| formula | symmetry | system | method | remark | result |
|---|---|---|---|---|---|
| MgCu2SnS4 | I-4 | +0.75% uniaxial strain along [001] | PBEsol | - | avg. transverse strain εT -0.308 % |
| AgBr4Sc | #10 | - | LDA | doubtful | CBM effective mass 1.30 m_e |
| Cd2ClP | #166 | - | AM05 | - | electronic density of states near the Fermi level (within about 0.2 eV) 0.174 states/eV per atom; mean Fermi speed 5.379 10⁵ m/s |
| Hf5Zr2C7 | I4/mmm | - | PET-OMAD-S (machine-learned potential) | - | c44 120.4 GPa |